Simulation summary

- rutile TiO2, (110) film, 0% epitaxial strain, P42/mnm structure: DFT (LDA) (remark: not checked against measurements) strain energy relative to the stress-free cell 0.0 meV per formula unit, mean in-plane stress (positive if tensile) 0.0 GPa